Computed values

r2SCAN+U predicts that the cesium lead manganese chloride Cs₂PbMnCl₆ in Fm3̄m has an enthalpy of formation of -1.86 eV atom⁻¹.

r2SCAN meta-GGA predicts that PtAu in P3m1 has an enthalpy of formation of 0.02 eV atom⁻¹.